Relaxed structures from a DFT study of C substituting for Si at the metastable form of the coincidence interface of Si-terminated NiSi2(111) with N-terminated TiN(111)

They can include metastable forms and reference structures, such as a clean host or a free molecule. Learned potentials proposed many of the starting structures, and made any amorphous part.

A slab (CN48Ni36Si71Ti36), relaxed in r2SCAN with the first 45 atoms held:
192
Lattice="9.52 3.2978 0 -7.616 6.5957 0 0 0 37.06" pbc="T T F"
Ti 0.23 1.734 12.432
Ti 2.212 3.739 12.417
Ti -0.53 4.455 12.404
Ti -3.425 4.989 12.533
Ti -6.394 5.539 12.548
Ti -2.58 2.3 12.554
Ti 7.956 2.834 12.62
Ti 5.018 3.283 12.619
Ti 4.136 5.991 12.556
Ti 1.374 6.605 12.563
Ti -1.523 7.114 12.591
Ti -4.482 7.619 12.559
N 1.815 2.122 13.595
N -0.968 2.896 13.588
N 1.079 4.915 13.586
N 6.617 3.94 13.657
N -1.768 5.422 13.721
N 0.097 7.712 13.653
N -2.883 8.163 13.653
N 0.018 0.171 13.757
N -3.869 3.402 13.806
N 3.673 4.339 13.753
N -4.79 5.954 13.805
N 2.978 7.175 13.816
Si -5.063 4.414 14.689
Si 0.92 1.249 14.901
Si -1.271 4.122 14.89
Si 2.285 4.577 14.89
Si 6.45 4.294 15.331
Si 0.495 7.688 15.328
Si -3.096 7.839 15.33
Ni -3.22 3.271 15.869
Ni -4.995 6.576 15.873
Ni 2.54 6.683 15.871
Ni 0.652 3.313 16.087
Ni 8.339 3.252 16.106
Ni 4.474 3.402 16.109
Ni -1.339 6.583 16.13
Si -1.232 2.18 16.622
Si 2.574 2.246 16.631
Si 0.606 5.511 16.635
Si 6.363 2.216 16.683
Si -3.17 5.428 16.709
Si 4.391 5.565 16.71
Si 2.633 8.836 16.715
N 0.004 0.007 6.516
N 4.776 1.659 6.526
N 1.918 2.204 6.501
N -0.951 2.756 6.501
N -3.806 3.308 6.519
N 6.666 3.853 6.528
N 3.822 4.407 6.516
N 0.963 4.966 6.5
N -1.897 5.513 6.512
N -4.75 6.053 6.518
N 2.866 7.161 6.52
N 0.007 7.715 6.527
Ti 1.592 0.561 7.323
Ti -1.262 1.108 7.331
Ti 3.501 2.76 7.33
Ti 0.643 3.309 7.298
Ti -2.212 3.861 7.318
Ti -5.069 4.409 7.335
Ti 5.408 4.957 7.342
Ti 2.549 5.505 7.323
Ti -0.311 6.059 7.326
Ti -3.167 6.612 7.338
Ti 1.592 8.252 7.343
Ti 6.355 2.21 7.362
N 0.315 1.654 8.839
N 2.24 3.851 8.839
N -0.625 4.419 8.835
N -2.549 2.211 8.867
N 7.933 2.768 8.886
N 5.084 3.298 8.886
N -3.481 4.96 8.879
N -6.343 5.509 8.884
N 4.133 6.053 8.883
N 1.288 6.622 8.867
N -1.567 7.162 8.881
N -4.426 7.69 8.866
Ti 0.004 0.01 10.014
Ti 1.914 2.192 9.979
Ti -0.959 2.765 9.974
Ti -3.813 3.312 10.035
Ti 3.82 4.407 10.013
Ti 0.975 4.97 9.973
Ti -1.896 5.514 9.999
Ti -4.751 6.046 10.036
Ti 2.873 7.166 10.043
Ti 6.653 3.863 10.067
Ti 0.024 7.722 10.062
Ti -2.845 8.24 10.06
N 1.581 0.55 11.249
N 0.642 3.308 11.178
N -2.216 3.877 11.239
N 2.562 5.499 11.249
N 6.355 2.213 11.346
N 3.509 2.708 11.268
N -5.07 4.408 11.298
N 8.212 4.426 11.269
N 5.385 4.946 11.3
N -0.27 6.092 11.259
N -3.146 6.6 11.29
N 1.592 8.277 11.301
Si -3.195 3.301 18.177
Si -5.033 6.58 18.18
Si 2.562 6.648 18.178
Si 0.65 3.313 18.301
Si 8.316 3.314 18.315
Si 4.428 3.363 18.316
Si -1.279 6.563 18.331
Ni -1.294 2.225 19.024
Ni 2.565 2.169 19.019
Ni 6.355 2.216 19.022
Ni 0.682 5.541 19.029
Ni -3.183 5.47 19.082
Ni 4.434 5.558 19.083
Ni 2.594 8.807 19.08
Si 0.643 1.122 19.783
Si -1.242 4.413 19.787
Si 2.551 4.397 19.78
Si 6.341 4.422 19.8
Si -3.16 7.687 19.81
Si 0.661 7.723 19.803
Si -5.065 4.419 19.87
Si 2.563 2.192 21.347
Si -1.267 2.211 21.355
Si 6.355 2.215 21.367
Si -3.173 5.5 21.389
Si 0.661 5.525 21.354
Si 4.454 5.537 21.388
Si 2.568 8.803 21.384
Ni 0.648 1.114 22.109
Ni -1.241 4.417 22.113
Ni 2.556 4.391 22.098
Ni 6.355 4.414 22.136
Ni 0.644 7.718 22.14
Ni -5.068 4.428 22.213
Ni -3.163 7.701 22.156
Si -3.153 3.319 22.922
Si 0.652 3.303 22.885
Si 4.457 3.31 22.922
Si 8.267 3.32 22.919
Si -1.254 6.61 22.923
Si 2.545 6.594 22.905
Si -5.073 6.626 22.974
Si 2.559 4.39 24.442
Si 0.656 1.099 24.466
Si -5.077 4.433 24.534
Si -1.255 4.419 24.461
Si 6.369 4.414 24.478
Si -3.156 7.715 24.506
Si 0.651 7.717 24.486
Ni -3.153 3.328 25.223
Ni 0.651 3.293 25.181
Ni 4.472 3.326 25.236
Ni 8.286 3.325 25.224
Ni -1.256 6.609 25.228
Ni 2.544 6.57 25.188
Ni -5.076 6.637 25.322
Si -1.27 2.201 26.029
Si 6.404 2.222 26.033
Si 0.631 5.503 26.009
Si 4.454 5.522 26.035
Si 2.59 2.243 26.084
Si -3.151 5.544 26.067
Si 2.527 8.773 26.076
Si 0.657 3.192 27.451
Si -3.134 3.375 27.575
Si 4.514 3.365 27.631
Si 2.514 6.498 27.561
Si 8.347 3.392 27.715
Si -1.23 6.629 27.66
Si -5.187 6.741 27.776
Ni 6.407 2.251 28.249
Ni 0.608 5.338 28.25
Ni -1.308 2.356 28.291
Ni -3.245 5.593 28.328
Ni 4.547 5.552 28.304
Ni 2.469 8.596 28.312
Ni 2.645 2.409 28.375
Ni 0.647 1.082 28.904
Si -5.026 4.414 28.992
Si 6.409 4.412 29.024
Si -1.378 4.526 29.109
Si -3.097 7.793 29.055
Si 2.567 4.598 29.237
Si 0.568 3.177 29.909
C 3.141 7.842 30.257
Si -6.876 6.225 30.567
Si 3.657 6.089 30.782

A slab (CN48Ni36Si71Ti36), relaxed in r2SCAN with the first 45 atoms held:
192
Lattice="9.52 3.2978 0 -7.616 6.5957 0 0 0 37.06" pbc="T T F"
Ti 0.23 1.734 12.432
Ti 2.212 3.739 12.417
Ti -0.53 4.455 12.404
Ti -3.425 4.989 12.533
Ti -6.394 5.539 12.548
Ti -2.58 2.3 12.554
Ti 7.956 2.834 12.62
Ti 5.018 3.283 12.619
Ti 4.136 5.991 12.556
Ti 1.374 6.605 12.563
Ti -1.523 7.114 12.591
Ti -4.482 7.619 12.559
N 1.815 2.122 13.595
N -0.968 2.896 13.588
N 1.079 4.915 13.586
N 6.617 3.94 13.657
N -1.768 5.422 13.721
N 0.097 7.712 13.653
N -2.883 8.163 13.653
N 0.018 0.171 13.757
N -3.869 3.402 13.806
N 3.673 4.339 13.753
N -4.79 5.954 13.805
N 2.978 7.175 13.816
Si -5.063 4.414 14.689
Si 0.92 1.249 14.901
Si -1.271 4.122 14.89
Si 2.285 4.577 14.89
Si 6.45 4.294 15.331
Si 0.495 7.688 15.328
Si -3.096 7.839 15.33
Ni -3.22 3.271 15.869
Ni -4.995 6.576 15.873
Ni 2.54 6.683 15.871
Ni 0.652 3.313 16.087
Ni 8.339 3.252 16.106
Ni 4.474 3.402 16.109
Ni -1.339 6.583 16.13
Si -1.232 2.18 16.622
Si 2.574 2.246 16.631
Si 0.606 5.511 16.635
Si 6.363 2.216 16.683
Si -3.17 5.428 16.709
Si 4.391 5.565 16.71
Si 2.633 8.836 16.715
N 0.004 0.007 6.516
N 4.776 1.659 6.526
N 1.918 2.204 6.501
N -0.951 2.757 6.5
N -3.806 3.308 6.519
N 6.666 3.854 6.528
N 3.822 4.407 6.516
N 0.963 4.966 6.5
N -1.897 5.513 6.512
N -4.75 6.053 6.518
N 2.866 7.162 6.52
N 0.007 7.715 6.527
Ti 1.592 0.561 7.322
Ti -1.262 1.108 7.331
Ti 3.501 2.76 7.33
Ti 0.643 3.31 7.298
Ti -2.212 3.861 7.318
Ti -5.069 4.409 7.335
Ti 5.408 4.957 7.342
Ti 2.549 5.505 7.322
Ti -0.311 6.06 7.326
Ti -3.167 6.612 7.337
Ti 1.592 8.252 7.343
Ti 6.355 2.21 7.362
N 0.315 1.654 8.839
N 2.24 3.852 8.838
N -0.625 4.42 8.835
N -2.549 2.211 8.867
N 7.933 2.769 8.886
N 5.084 3.298 8.885
N -3.481 4.96 8.879
N -6.343 5.509 8.884
N 4.133 6.053 8.883
N 1.289 6.622 8.866
N -1.567 7.162 8.881
N -4.426 7.69 8.865
Ti 0.003 0.01 10.014
Ti 1.913 2.192 9.978
Ti -0.96 2.765 9.973
Ti -3.813 3.312 10.035
Ti 3.819 4.407 10.013
Ti 0.975 4.97 9.973
Ti -1.896 5.514 9.998
Ti -4.752 6.046 10.036
Ti 2.873 7.166 10.043
Ti 6.653 3.863 10.066
Ti 0.024 7.722 10.061
Ti -2.845 8.24 10.06
N 1.58 0.55 11.249
N 0.642 3.308 11.178
N -2.216 3.877 11.239
N 2.562 5.499 11.249
N 6.355 2.213 11.346
N 3.509 2.708 11.268
N -5.07 4.408 11.297
N 8.212 4.427 11.269
N 5.385 4.945 11.3
N -0.27 6.092 11.259
N -3.146 6.6 11.29
N 1.592 8.277 11.301
Si -3.195 3.296 18.18
Si -5.028 6.576 18.181
Si 2.565 6.653 18.181
Si 0.657 3.311 18.299
Si 8.321 3.323 18.312
Si 4.425 3.359 18.316
Si -1.27 6.562 18.33
Ni -1.287 2.228 19.035
Ni 2.566 2.162 19.028
Ni 6.362 2.22 19.009
Ni 0.692 5.538 19.029
Ni -3.171 5.464 19.081
Ni 4.428 5.549 19.09
Ni 2.593 8.821 19.084
Si 0.645 1.128 19.811
Si -5.066 4.419 19.848
Si -1.229 4.415 19.798
Si 2.548 4.385 19.797
Si 6.345 4.423 19.794
Si -3.15 7.685 19.796
Si 0.663 7.723 19.791
Si 6.359 2.222 21.349
Si -1.255 2.221 21.368
Si 2.568 2.183 21.359
Si -3.163 5.493 21.383
Si 0.671 5.519 21.354
Si 4.445 5.528 21.393
Si 2.561 8.817 21.388
Ni -1.22 4.425 22.131
Ni 2.548 4.37 22.133
Ni 6.357 4.419 22.127
Ni -3.137 7.694 22.124
Ni 0.633 7.719 22.119
Ni 0.653 1.127 22.169
Ni -5.077 4.43 22.175
Si -3.148 3.333 22.877
Si 4.468 3.292 22.908
Si 8.259 3.313 22.905
Si -5.042 6.627 22.948
Si -1.248 6.61 22.943
Si 2.534 6.595 22.869
Si 0.645 3.312 22.974
Si 0.674 1.118 24.532
Si -5.072 4.435 24.481
Si -1.233 4.425 24.493
Si 2.543 4.364 24.49
Si 6.385 4.42 24.465
Si -3.129 7.708 24.479
Si 0.633 7.704 24.463
Ni -3.153 3.355 25.149
Ni 2.516 6.573 25.137
Ni 4.492 3.3 25.209
Ni 8.275 3.295 25.21
Ni 0.639 3.302 25.344
Ni -5.007 6.628 25.277
Ni -1.247 6.612 25.27
Si 4.463 5.535 25.901
Si 2.58 8.78 25.926
Si -1.309 2.197 25.995
Si 2.594 2.218 26.086
Si 6.399 2.217 26.082
Si -3.131 5.518 26.141
Si 0.646 5.519 26.088
Si -3.191 3.358 27.532
Si 2.524 6.605 27.512
Si 4.541 3.358 27.583
Si 8.384 3.277 27.659
Si -1.213 6.643 27.669
Si 0.753 3.297 27.797
Si -5.009 6.698 27.775
Ni 4.436 5.603 28.089
Ni 2.681 8.732 28.119
Ni -1.487 2.138 28.219
Ni 2.731 2.304 28.339
Ni 6.439 2.247 28.367
Ni 0.681 5.552 28.368
Ni -3.07 5.462 28.469
Ni 0.606 1.158 29.035
Si -3.07 7.729 29.113
Si 2.666 4.523 29.163
Si 6.194 4.453 29.157
Si 0.788 7.766 29.207
Si -5.021 4.39 29.311
Si -1.098 4.356 29.291
C -0.267 2.698 29.504
Si 2.565 9.048 30.38
Si 4.435 5.526 30.506

A slab (CN48Ni36Si71Ti36), relaxed in r2SCAN with the first 45 atoms held:
192
Lattice="9.52 3.2978 0 -7.616 6.5957 0 0 0 37.06" pbc="T T F"
Ti 0.23 1.734 12.432
Ti 2.212 3.739 12.417
Ti -0.53 4.455 12.404
Ti -3.425 4.989 12.533
Ti -6.394 5.539 12.548
Ti -2.58 2.3 12.554
Ti 7.956 2.834 12.62
Ti 5.018 3.283 12.619
Ti 4.136 5.991 12.556
Ti 1.374 6.605 12.563
Ti -1.523 7.114 12.591
Ti -4.482 7.619 12.559
N 1.815 2.122 13.595
N -0.968 2.896 13.588
N 1.079 4.915 13.586
N 6.617 3.94 13.657
N -1.768 5.422 13.721
N 0.097 7.712 13.653
N -2.883 8.163 13.653
N 0.018 0.171 13.757
N -3.869 3.402 13.806
N 3.673 4.339 13.753
N -4.79 5.954 13.805
N 2.978 7.175 13.816
Si -5.063 4.414 14.689
Si 0.92 1.249 14.901
Si -1.271 4.122 14.89
Si 2.285 4.577 14.89
Si 6.45 4.294 15.331
Si 0.495 7.688 15.328
Si -3.096 7.839 15.33
Ni -3.22 3.271 15.869
Ni -4.995 6.576 15.873
Ni 2.54 6.683 15.871
Ni 0.652 3.313 16.087
Ni 8.339 3.252 16.106
Ni 4.474 3.402 16.109
Ni -1.339 6.583 16.13
Si -1.232 2.18 16.622
Si 2.574 2.246 16.631
Si 0.606 5.511 16.635
Si 6.363 2.216 16.683
Si -3.17 5.428 16.709
Si 4.391 5.565 16.71
Si 2.633 8.836 16.715
N 0.004 0.007 6.516
N 4.776 1.659 6.526
N 1.918 2.204 6.501
N -0.951 2.757 6.5
N -3.806 3.308 6.519
N 6.666 3.854 6.528
N 3.822 4.407 6.516
N 0.964 4.966 6.5
N -1.897 5.513 6.512
N -4.75 6.053 6.518
N 2.866 7.162 6.52
N 0.007 7.715 6.527
Ti 1.592 0.561 7.322
Ti -1.262 1.108 7.331
Ti 3.501 2.76 7.33
Ti 0.643 3.309 7.298
Ti -2.212 3.861 7.318
Ti -5.069 4.409 7.335
Ti 5.408 4.957 7.342
Ti 2.549 5.505 7.322
Ti -0.311 6.059 7.326
Ti -3.167 6.612 7.337
Ti 1.592 8.252 7.342
Ti 6.355 2.21 7.362
N 0.315 1.654 8.839
N 2.24 3.852 8.838
N -0.624 4.42 8.835
N -2.549 2.211 8.867
N 7.933 2.769 8.886
N 5.084 3.298 8.885
N -3.481 4.96 8.879
N -6.343 5.509 8.884
N 4.133 6.053 8.883
N 1.289 6.622 8.866
N -1.567 7.162 8.881
N -4.426 7.69 8.865
Ti 0.003 0.01 10.014
Ti 1.913 2.192 9.979
Ti -0.959 2.765 9.973
Ti -3.813 3.312 10.035
Ti 3.82 4.407 10.013
Ti 0.975 4.97 9.973
Ti -1.896 5.514 9.998
Ti -4.751 6.047 10.036
Ti 2.873 7.166 10.043
Ti 6.653 3.863 10.066
Ti 0.024 7.722 10.062
Ti -2.845 8.24 10.06
N 1.58 0.55 11.249
N 0.642 3.308 11.178
N -2.216 3.877 11.239
N 2.562 5.499 11.249
N 6.355 2.213 11.346
N 3.509 2.708 11.268
N -5.07 4.408 11.298
N 8.212 4.426 11.269
N 5.385 4.945 11.3
N -0.27 6.093 11.259
N -3.146 6.6 11.29
N 1.592 8.277 11.301
Si -3.194 3.297 18.176
Si -5.031 6.578 18.179
Si 2.564 6.648 18.178
Si 0.656 3.312 18.301
Si 8.32 3.317 18.313
Si 4.426 3.36 18.317
Si -1.276 6.562 18.33
Ni -1.289 2.227 19.028
Ni 2.566 2.162 19.032
Ni 6.361 2.217 19.015
Ni 0.687 5.542 19.03
Ni -3.18 5.464 19.077
Ni 4.433 5.553 19.086
Ni 2.594 8.809 19.081
Si 0.642 1.119 19.797
Si -1.237 4.417 19.789
Si 2.55 4.393 19.787
Si 6.345 4.422 19.797
Si -3.151 7.681 19.804
Si 0.663 7.724 19.805
Si -5.065 4.417 19.865
Si -1.26 2.222 21.357
Si 2.565 2.184 21.36
Si 6.355 2.219 21.357
Si -3.17 5.494 21.381
Si 0.667 5.529 21.354
Si 4.451 5.534 21.39
Si 2.565 8.802 21.384
Ni 0.643 1.11 22.137
Ni -1.231 4.432 22.116
Ni 2.553 4.385 22.113
Ni 6.361 4.421 22.133
Ni -3.146 7.688 22.142
Ni 0.636 7.724 22.146
Ni -5.072 4.426 22.206
Si -3.143 3.33 22.904
Si 0.645 3.306 22.906
Si 4.464 3.297 22.899
Si 8.261 3.317 22.92
Si 2.536 6.595 22.9
Si -5.059 6.628 22.961
Si -1.247 6.614 22.956
Si 0.662 1.099 24.488
Si -5.07 4.436 24.512
Si -1.243 4.444 24.466
Si 2.55 4.379 24.457
Si 6.367 4.415 24.464
Si -3.139 7.697 24.495
Si 0.64 7.714 24.49
Ni 0.636 3.295 25.212
Ni 4.481 3.295 25.195
Ni 8.274 3.32 25.246
Ni -3.143 3.354 25.195
Ni 2.523 6.576 25.185
Ni -5.046 6.637 25.303
Ni -1.242 6.617 25.296
Si 4.449 5.515 25.904
Si -1.304 2.226 26.019
Si 2.59 8.754 26.01
Si 2.591 2.241 26.084
Si 6.389 2.218 26.101
Si 0.646 5.494 26.083
Si -3.142 5.555 26.115
Si 0.564 3.114 27.488
Si 8.447 3.34 27.548
Si -3.201 3.423 27.549
Si 4.531 3.333 27.577
Si 2.474 6.553 27.615
Si -1.162 6.619 27.754
Si -5.114 6.739 27.809
Ni 4.482 5.541 28.078
Ni -1.483 2.231 28.311
Ni 0.672 5.255 28.33
Ni 2.604 8.693 28.262
Ni 6.423 2.242 28.387
Ni 2.674 2.391 28.366
Ni -3.174 5.58 28.384
Ni 0.624 1.185 28.786
Si -1.329 4.415 29.105
Si 4.465 7.661 29.098
Si -3.108 7.772 29.112
C 7.618 3.776 29.288
Si 2.706 4.587 29.253
Si 6.027 4.617 29.375
Si 0.85 8.768 29.73
Si 0.752 3.243 29.929
Si 4.344 5.741 30.612

A slab (CN48Ni36Si71Ti36), relaxed in r2SCAN with the first 45 atoms held:
192
Lattice="9.52 3.2978 0 -7.616 6.5957 0 0 0 37.06" pbc="T T F"
Ti 0.23 1.734 12.432
Ti 2.212 3.739 12.417
Ti -0.53 4.455 12.404
Ti -3.425 4.989 12.533
Ti -6.394 5.539 12.548
Ti -2.58 2.3 12.554
Ti 7.956 2.834 12.62
Ti 5.018 3.283 12.619
Ti 4.136 5.991 12.556
Ti 1.374 6.605 12.563
Ti -1.523 7.114 12.591
Ti -4.482 7.619 12.559
N 1.815 2.122 13.595
N -0.968 2.896 13.588
N 1.079 4.915 13.586
N 6.617 3.94 13.657
N -1.768 5.422 13.721
N 0.097 7.712 13.653
N -2.883 8.163 13.653
N 0.018 0.171 13.757
N -3.869 3.402 13.806
N 3.673 4.339 13.753
N -4.79 5.954 13.805
N 2.978 7.175 13.816
Si -5.063 4.414 14.689
Si 0.92 1.249 14.901
Si -1.271 4.122 14.89
Si 2.285 4.577 14.89
Si 6.45 4.294 15.331
Si 0.495 7.688 15.328
Si -3.096 7.839 15.33
Ni -3.22 3.271 15.869
Ni -4.995 6.576 15.873
Ni 2.54 6.683 15.871
Ni 0.652 3.313 16.087
Ni 8.339 3.252 16.106
Ni 4.474 3.402 16.109
Ni -1.339 6.583 16.13
Si -1.232 2.18 16.622
Si 2.574 2.246 16.631
Si 0.606 5.511 16.635
Si 6.363 2.216 16.683
Si -3.17 5.428 16.709
Si 4.391 5.565 16.71
Si 2.633 8.836 16.715
N 0.004 0.007 6.516
N 4.776 1.659 6.526
N 1.918 2.204 6.501
N -0.951 2.757 6.5
N -3.806 3.308 6.519
N 6.666 3.854 6.528
N 3.822 4.407 6.516
N 0.964 4.966 6.5
N -1.897 5.514 6.512
N -4.75 6.053 6.518
N 2.866 7.162 6.52
N 0.007 7.716 6.527
Ti 1.592 0.561 7.322
Ti -1.262 1.108 7.331
Ti 3.501 2.761 7.33
Ti 0.643 3.31 7.298
Ti -2.212 3.861 7.318
Ti -5.069 4.409 7.335
Ti 5.408 4.957 7.342
Ti 2.549 5.506 7.322
Ti -0.311 6.06 7.326
Ti -3.167 6.612 7.337
Ti 1.592 8.253 7.342
Ti 6.355 2.21 7.362
N 0.315 1.654 8.839
N 2.24 3.852 8.838
N -0.625 4.42 8.835
N -2.549 2.211 8.867
N 7.932 2.768 8.886
N 5.084 3.298 8.885
N -3.481 4.961 8.879
N -6.343 5.509 8.883
N 4.133 6.053 8.883
N 1.288 6.622 8.866
N -1.567 7.162 8.881
N -4.426 7.69 8.865
Ti 0.003 0.01 10.014
Ti 1.914 2.192 9.979
Ti -0.959 2.765 9.974
Ti -3.813 3.312 10.035
Ti 3.82 4.407 10.013
Ti 0.976 4.97 9.973
Ti -1.896 5.514 9.998
Ti -4.752 6.046 10.036
Ti 2.873 7.166 10.043
Ti 6.653 3.863 10.067
Ti 0.024 7.722 10.061
Ti -2.845 8.24 10.06
N 1.581 0.55 11.249
N 0.642 3.308 11.178
N -2.216 3.877 11.239
N 2.562 5.499 11.249
N 6.355 2.213 11.346
N 3.509 2.708 11.268
N -5.07 4.408 11.297
N 8.212 4.427 11.269
N 5.385 4.946 11.3
N -0.27 6.092 11.259
N -3.146 6.6 11.29
N 1.592 8.277 11.301
Si -3.196 3.294 18.177
Si -5.027 6.572 18.182
Si 2.563 6.649 18.182
Si 0.658 3.313 18.3
Si 8.326 3.32 18.313
Si 4.426 3.352 18.316
Si -1.273 6.56 18.331
Ni -1.287 2.233 19.019
Ni 2.565 2.157 19.026
Ni 6.365 2.219 19.008
Ni 0.684 5.54 19.039
Ni -3.171 5.457 19.084
Ni 4.428 5.542 19.081
Ni 2.597 8.814 19.094
Si 0.637 1.128 19.802
Si -1.232 4.411 19.811
Si 2.546 4.385 19.79
Si 6.35 4.424 19.784
Si -3.147 7.681 19.788
Si 0.662 7.724 19.805
Si -5.061 4.406 19.853
Si 6.367 2.22 21.347
Si -1.255 2.222 21.353
Si 2.565 2.179 21.354
Si -3.158 5.479 21.39
Si 0.664 5.522 21.366
Si 4.451 5.516 21.383
Si 2.569 8.807 21.398
Ni 0.639 1.129 22.147
Ni 2.547 4.369 22.119
Ni 6.373 4.421 22.109
Ni -3.133 7.688 22.11
Ni 0.637 7.728 22.146
Ni -5.062 4.399 22.186
Ni -1.222 4.413 22.161
Si -3.142 3.31 22.929
Si 4.48 3.297 22.868
Si 8.261 3.325 22.934
Si -5.055 6.615 22.891
Si -1.248 6.607 22.95
Si 2.536 6.586 22.878
Si 0.651 3.305 22.983
Si 0.642 1.13 24.51
Si -5.074 4.404 24.492
Si -1.242 4.402 24.528
Si 2.548 4.373 24.468
Si 6.393 4.419 24.457
Si -3.138 7.695 24.451
Si 0.621 7.719 24.49
Ni 4.512 3.297 25.14
Ni 2.507 6.572 25.149
Ni -3.157 3.31 25.239
Ni -5.052 6.619 25.175
Ni 8.27 3.329 25.264
Ni -1.269 6.603 25.28
Ni 0.661 3.303 25.358
Si 4.419 5.497 25.944
Si 2.561 8.78 25.932
Si 2.624 2.198 25.975
Si -1.283 2.205 26.119
Si 6.392 2.222 26.072
Si -3.204 5.511 26.078
Si 0.631 5.516 26.105
Si 4.573 3.321 27.505
Si 2.445 6.603 27.539
Si -3.294 3.322 27.625
Si -5.113 6.68 27.603
Si -1.323 6.616 27.662
Si 0.473 3.337 27.792
Si 8.335 3.386 27.781
Ni 2.593 8.744 28.126
Ni 2.786 2.24 28.197
Ni 4.285 5.476 28.151
Ni 6.413 2.24 28.36
Ni -1.465 2.277 28.377
Ni -3.294 5.5 28.361
Ni 0.567 5.585 28.405
Ni 0.732 1.189 29.024
Si -1.398 4.472 29.11
Si -3.095 7.701 29.062
Si 6.175 4.462 29.196
Si 0.697 7.782 29.21
Si 4.352 7.632 29.308
C 1.538 2.815 29.43
Si 2.369 4.5 29.436
Si 2.453 9.102 30.372
Si 4.342 5.461 30.554
